Calculated properties

Task: estimate the PBEsol on rescaled r²SCAN geometries result for a free-standing wire, 1.09 nm across and running along [110], of tantalum metal [Im-3m] (24 atoms per unit cell, T = 300 K, transport along the wire axis) (remark: not checked against measurements; functionals differ widely on its moments).
Answer: ballistic conductance for a Fermi level shift of -0.2 eV 8.92 G₀, ballistic conductance for a Fermi level shift of -0.1 eV 11.2 G₀, ballistic conductance for a Fermi level shift of +0.1 eV 11.0 G₀ and ballistic conductance for a Fermi level shift of +0.2 eV 7.41 G₀

Q: What does HSE06 on r²SCAN geometries give for an O vacancy (charge +1; the missing O was bonded to 1 In and 2 Ga; nearest metals Ga at 1.8 Å, Ga at 1.9 Å, In at 2.2 Å, Ga at 3.0 Å and Ga at 3.2 Å) in amorphous oxide with a metal composition of In:Ga:Zn = 1:4:1 (remark: not checked against measurements; a learned potential made the glass; this form is never the stable one in HSE06)?
A: The root-mean-square width of the entire electron spin resonance spectrum arising from indium, gallium and hydrogen hyperfine interactions is 50.8 mT, the residual In, Ga and H hyperfine-induced ESR width without the dominant nucleus (SD of the full spectrum about its centre) is 22.5 mT and the normalized participation ratio of the spin density (~170-atom cell) is 0.043.

Q: What does harmonic transition-state theory on r²SCAN+rVV10//rev-vdW-DF2 give for Ti(NH)Br$_4$(a) → TiBr$_4$(a) + NH(a), TiN(100), N/Ti termination (remark: the same calculation in rev-vdW-DF2 missed its lab check on barriers)?
A: The log10 of the forward rate coefficient in s⁻¹ at 200 °C is -11.3, the log10 of the forward rate coefficient in s⁻¹ at 300 °C is -7.1, the log10 of the forward rate coefficient in s⁻¹ at 400 °C is -4.2 and the 300 °C reverse rate constant per site at unit coverages, log10(k/s⁻¹) is -4.2.

Task: estimate the rev-vdW-DF2 result for Hf substituting for one Al atom at a depth of 5.4 Å in Al-terminated Al$_3$Ti(110) (remark: this method missed its lab check on pure metals).
Answer: E$_f$(Hf_Al) with respect to solid Hf and Al 1.15 eV

Task: estimate the r²SCAN+rVV10 result for the reaction Ru(EtCp)2 → C14H17Ru* + H* (by C-H scission; Ru(EtCp)2 = bis(ethylcyclopentadienyl)ruthenium) at a full inhibitor layer of butylphosphonic acid (bound by BuPO3H2 → PC4H10O3* + ½ H2; 5.7 per nm²), less one molecule per cell, on clean Ru(0001) (1.57 nm² supercell) (remark: the reference layer relaxed to a lower form).
Answer: Bader charge of the reacting C atom at the transition state -0.19 e and Bader charge of the reacting H atom at the transition state -0.13 e

Task: estimate the r²SCAN+rVV10 on r²SCAN geometries result for an interstitial Mo atom in a-SiOₓ (x = 1.5) (q = 0, average of the lowest-energy sites of the cells) (remark: not checked against measurements; the glass is a bond-switching model).
Answer: solution energy with bulk molybdenum as the reference state 2.95 eV and solution energy referenced to the isolated Mo atom -3.03 eV

Task: estimate the DFT (PBEsol) result for a gold-on-indium substitution in cubic indium(III) phosphide [F-43m] (defect charge of -2).
Answer: shortest Au–P distance around Au (×4) 2.42 angstrom and Au–P stretching force constant for the 4 nearest P neighbors 4.0 eV/Å²

Q: What does ωB97M-V//PBE0-D3(BJ) give for the gas-phase reaction ZnMe(NEtMe) → ZnMe + NEtMe (remark: not checked against measurements)?
A: The BDE_298 is 292.4 kJ mol⁻¹, the free energy change ΔG for the reaction at 298 K, 1 bar is 244 kJ mol⁻¹, the free energy change ΔG for the reaction at 500 K, 1 bar is 209 kJ mol⁻¹ and the free energy change ΔG for the reaction at 700 K, 1 bar is 175 kJ mol⁻¹.

Task: estimate the DFT (r2SCAN) result for Cu_Pt at the ISF on the (111) plane in platinum [Fm-3m] (remark: not checked against measurements).
Answer: segregation energy at the site closest to the fault plane (negative = bound) 0.051 eV and minimum segregation energy among sites near the fault, negative if attractive -0.024 eV

Q: What does hybrid DFT (HSE06) give for polar orthorhombic (Pca21) ZrO2 with Pb on 6.25% of the cation sites and compensating vacancies on 3.12% of the O sites (stress-free, one quasi-random Zr30Pb2O62 cell, single domain, axis 1 the long one and 3 along the polarization as counted from fluorite) (remark: not checked against measurements)?
A: The elastic stiffness constant C$_{44}$ is 82 GPa, the elastic stiffness constant C$_{55}$ is 71 GPa and the elastic stiffness constant C$_{66}$ is 98 GPa.

Task: estimate the HSE06 on r²SCAN geometries result for a Zn atom (bonded to 4 O; 3.77 Å from the defect) at an O vacancy holding one H (charge -1; as H on metal; the missing O was bonded to 3 In; nearest metals In at 1.9 Å, In at 2.0 Å, In at 2.2 Å, Zn at 3.0 Å and In at 3.1 Å) in glassy InGaZnO$_4$ (remark: such values missed their lab check; a learned potential made the glass; it may ionize in a larger cell; metals trap two of the electrons, and in HSE06 such forms are almost never as stable as charge +1; the sign means little, as η is near 1).
Answer: ⁶⁷Zn quadrupole coupling constant (C_Q) -17.2 MHz

Task: estimate the r²SCAN-D4//ωB97X-D3(BJ) result for neutral loss of OH on electron ionization of gaseous CrO$_2$(OH)$_2$ (products: CrO$_2$(OH)⁺ + OH + 2 e⁻) (remark: not checked against measurements).
Answer: thermodynamic energy threshold E$_{thr}$ at 0 K 13.78 eV

Q: What does transition-state theory on r²SCAN+rVV10 give for the reaction O-[C4H12NSi]* + WCl5 → O-WCl4* + [C4H12NSi]Cl at a full inhibitor layer of bis(dimethylamino)dimethylsilane (bound by SiMe2(NMe2)2 + H* → SiC4H12N* + C2H7N; 2.1 per nm²) on amorphous SiO$_2$ with 4.1 OH per 100 Å² of surface (cell footprint 1.45 nm², gas pressure set to 10 Pa) (remark: not checked against measurements; one patch of a glass that a learned potential made; the slab has a lower form; with estimated vibrations)?
A: The log10(r$_{net}$ / s⁻¹) per site at 250 °C, competing reactions neglected is -19.3, the log10(r$_{net}$ / s⁻¹) per site at 400 °C, competing reactions neglected is -15.1 and the log10(r$_{net}$ / s⁻¹) per site at 550 °C, competing reactions neglected is -12.3.

Task: estimate the LAK on r²SCAN geometries result for an In atom (bonded to 6 O at 2.09 to 2.27 Å) in amorphous oxide with a metal composition of In:Ga:Zn = 4:1:1 (quenched structure 3, no defects) (remark: such values missed their lab check, which had only other elements; a learned potential made the glass).
Answer: quadrupole coupling constant C_Q of ¹¹⁵In 173 MHz

Task: estimate the scalar-relativistic r²SCAN result for an isolated He⁰–Be⁰ atom pair (lowest state found, referenced to the free atoms) (remark: not checked against measurements).
Answer: interaction energy at a separation of 2 Å 0.560 eV, interaction energy at a separation of 2.2 Å 0.363 eV, interaction energy at a separation of 2.4 Å 0.230 eV, interaction energy at a separation of 2.6 Å 0.143 eV, interaction energy at a separation of 2.8 Å 0.089 eV and interaction energy at a separation of 3 Å 0.056 eV

Q: What does harmonic transition-state theory on RPBE//rev-vdW-DF2 give for the reaction CH$_3$CH$_2$C(O)CHCHCHCH* + O* → CH$_3$CH$_2$C(O)CCHCHCH* + OH* on the Co(0001) surface?
A: The log10 of the forward rate constant in site⁻¹ s⁻¹ at 200 °C and unit coverages is 0.7, the log10 of the forward rate constant in site⁻¹ s⁻¹ at 300 °C and unit coverages is 2.9, the log10 of the forward rate constant in site⁻¹ s⁻¹ at 400 °C and unit coverages is 4.5 and the 300 °C reverse rate constant per site at unit coverages, log10(k/s⁻¹) is 4.2.

Task: estimate the HSE06 ΔSCF on r²SCAN geometries result for a native aluminum interstitial in sapphire (aluminum oxide) (charge +1, atom: O with 5 Al at 1.93 to 2.20 Å, 1.9 Å from the defect) (remark: such values missed their lab check).
Answer: O 1s core-electron binding energy shift (ΔCEBE) relative to the pristine lattice 0.84 eV

Q: What does PBEsol on HSE06 geometries give for tungsten at an interstitial site in monoclinic hafnia (charge +1, spin 1/2, about C1 symmetry, nucleus: W with 6 O at 2.09 to 2.21 Å and 4 Hf at 2.59 to 2.84 Å, part of the defect and with the most spin) (remark: transition-metal guests' couplings missed their lab check; the orbital term is left out, and may be large; the isotropic part lacks core polarization)?
A: The b(¹⁸³W) (hyperfine tensor with A∥ = a + 2b) is 17.5 MHz.

Q: What does r²SCAN+rVV10 give for Hf$_{0.5}$Zr$_{0.5}$O$_2$ (polar orthorhombic Pca2₁) doped with Mg on 3.12% of the cation sublattice and charge-balanced by vacancies on 1.56% of O sites (ε$_{biax}$ = +2%, (111) film, one Zr$_{16}$Hf$_{15}$MgO$_{63}$ SQS, monodomain, axes: 1 long, 3 along P (P = 0 in fluorite)) (remark: not checked against measurements)?
A: The stress-form piezoelectric constant (e33) is -1.22 C/m², the stress-form piezoelectric constant (e31) is -2.12 C/m², the stress-form piezoelectric constant (e32) is -1.74 C/m², the stress-form piezoelectric constant (e15) is -0.32 C/m² and the stress-form piezoelectric constant (e24) is 0.74 C/m².

Task: estimate the LDA on r²SCAN+rVV10 geometries result for a pair of scandium atoms replacing aluminum at the 180-degree domain wall on (21-30) in wurtzite AlN (IDB* inversion domain boundary, kinks every 2½ unit cells, wall step by motion of these kinks, defect charge 0, positions (0.333, 0.667, 0) and (-0.667, 0.667, 0) in units of the nonpolar parent's lattice vectors, 1 defect per 82 Å² of wall) (remark: not checked against measurements).
Answer: energy of attraction between the defect and the domain wall (negative if they repel) 0.106 eV and magnitude of ΔE between the domains on either side of the wall 0.001 eV

Task: estimate the HSE06 + Boltzmann transport with a constant relaxation time result for L10 titanium aluminide (structure optimized with r2SCAN) (remark: the same calculation in r2SCAN missed its lab check on Hall coefficients for a constant mean free path; a component's sign depends on the scattering that is assumed).
Answer: 295 K ordinary Hall coeff. (low field, B along a, − for electrons, + for holes) -0.669 ×10⁻¹⁰ m³/C, initial slope dρ_H/dB of the ordinary Hall resistivity at 295 K for B ∥ c (negative if electron-like) -0.446 ×10⁻¹⁰ m³/C and ordinary ⟨R$_H$⟩ (295 K, B → 0, orientation average) -0.594 ×10⁻¹⁰ m³/C

Task: estimate the r²SCAN+rVV10 result for a loss peak (mostly the Ge-H stretch of GeH bonded to Ge and two Si) in the infrared difference spectrum (after less before, reacting groups only, field normal to the surface, 20 cm-1 line width) of the step Cl* + H* → HCl(g) (at two bonded surface atoms (Ge-Cl and Ge-H)) on Si(110) surface with all other sites capped by H (cell area 1.3 nm²) (remark: the product may have lower forms).
Answer: harmonic vibrational wavenumber ν̃ 2077 cm⁻¹

Q: What does HSE06 (relaxed in HSE06) give for H_i in a-In-Sn-Zn-O (In:Sn:Zn = 3:1:2) (simulation cell of 145 atoms, sample ID 4, Fermi level at the conduction band bottom, energies vs. ½H$_2$) (remark: a learned potential made the glass; the activation energy is too high, to judge by measurements)?
A: The E$_f$ + E$_m$ (lowest formation energy, long-range migration barrier), q = +1 is -0.03 eV.

Task: estimate the ωB97M-V//ωB97X-D3(BJ) result for the gas-phase dissociative ionization e⁻ + Si(NMe2)4 → Si(NMe2)3 + NMe2⁺ + 2 e⁻ (remark: not checked against measurements; a ground state's spin is unsure; the ion is taken intact, though it has a lower isomer).
Answer: thermodynamic energy threshold E$_{thr}$ at 0 K 13.13 eV

Task: estimate the rev-vdW-DF2//r²SCAN+rVV10 result for the etch step *NbCl3 + *Cl → NbCl4(g) (the Nb is an adatom, and takes Cl from the terrace) on Nb(110) with a terrace Cl coverage of 4.9 nm⁻² (1.23 nm² surface cell) (remark: not checked against measurements).
Answer: activation energy barrier 0.79 eV and reverse reaction barrier with the products still adsorbed 0.43 eV

Q: What does rev-vdW-DF2 give for the dissociation of adsorbed WBr$_2$ into adsorbed WBr and Br on W(110) (remark: this method missed its lab check)?
A: The barrier height from the adsorbed reactant to the transition state is 0.46 eV.

Task: estimate the HISS result for an N vacancy near the Si$_3$N$_4$/GaN interface, polar faces of GaN (6.0 Å into the GaN from interface 2, the N face, (000-1), of GaN against Si3N4, total charge +2, reaction: H in the N vacancy → the vacancy + H on a nearby anion) (remark: one path at one site in one model; not checked against measurements).
Answer: E$_a$,fwd 2.57 eV

Q: What does transition-state theory on ωB97M-V//PBE0-D3(BJ) give for the gas-phase reaction BiMe3 + H2O → BiMe2(OH) + CH4 (remark: not checked against measurements; the barrier from the reactants' complex may be much higher)?
A: The log10 of the pseudo-first-order rate coefficient (s⁻¹) at 200 °C under 100 Pa of the co-reactant is -14.2, the log10 of the pseudo-first-order rate coefficient (s⁻¹) at 300 °C under 100 Pa of the co-reactant is -11.2 and the log10 of the pseudo-first-order rate coefficient (s⁻¹) at 400 °C under 100 Pa of the co-reactant is -9.0.

Task: estimate the LAK with a full core hole on r²SCAN geometries result for an O atom (neighbours Ga at 1.84 Å (which has 5 O), Ga at 1.85 Å (4 O), Zn at 2.12 Å (5 O), Zn at 2.29 Å (5 O)) in amorphous In-Ga-Zn oxide (In:Ga:Zn = 2:1:2) (defect-free, quenched sample 4, 1 eV broadening, energy scale calibrated to ZnO's measured peak) (remark: such values missed their lab check; a learned potential made the glass).
Answer: rising-edge energy at 0.25 Mb in the O K-edge absorption spectrum 532.91 eV, spectral centroid E$_c$ of the oxygen K-edge absorption in the range 528 to 548 eV 538.68 eV, E$_{peak}$ (O K-edge XAS, peak 1 of 2) 535.4 eV and energy of the 2nd of 2 maxima in the oxygen K-edge X-ray absorption spectrum 537.9 eV

Task: estimate the RPBE//r²SCAN+rVV10 result for the reaction H* + H* → H2(g) (recombinative desorption) at the two atoms of one dimer (Si-H and Si-H) on otherwise clean pseudomorphic Si$_{0.5}$Ge$_{0.5}$(001)-2×1 on Si (−2.0% in-plane strain) (2.36 nm² surface cell) (remark: r2SCAN+rVV10 missed its lab check on barriers; one random arrangement of the alloy).
Answer: barrier height 2.30 eV and reverse activation barrier measured from the adsorbed final state 0.74 eV

Task: estimate the r²SCAN+rVV10 result for the reaction HfCl4 → HfCl3* + Cl* (dissociative adsorption) on clean Cu$_2$O(111) (1.24 nm² surface cell) (remark: the reference surface relaxed to a lower form).
Answer: Bader charge of the reacting O atom at the transition state -1.23 e, Bader charge of the reacting Cu atom at the transition state 0.56 e, Bader charge of the reacting Hf atom at the transition state 2.53 e and Bader charge of the reacting Cl atom at the transition state -0.60 e

Task: estimate the DFT (PBEsol) result for interstitial Al in zinc-blende BP [F-43m] (charge +3) (remark: from a small supercell, whose images affect the defect strongly).
Answer: shortest Al–B distance around Al (×4) 2.05 angstrom, Al–B stretching force constant for the 4 nearest B neighbors 8.7 eV/Å², shortest Al–P distance around Al (×6) 2.38 angstrom and Al–P stretching force constant for the 6 nearest P neighbors 6.6 eV/Å²